Computed values

HISS gives an O vacancy with added 2 H near the interface of amorphous SiO2 on amorphous InGaZnO4 (0.3 Å into the amorphous SiO2 from interface 1) (remark: one site in one model; a nearby site is lower; a lower state of another sort isn't counted; the passivant doesn't stay bonded at the defect; its depth differs with its charge; not checked against measurements) a total detachment energy of 2 H to free atoms, Fermi level at the valence band edge of amorphous InGaZnO4 of 10.59 eV and a passivation energy gain relative to 2 free H atoms (positive = bound), for a midgap Fermi level in a-InGaZnO4 of 7.04 eV.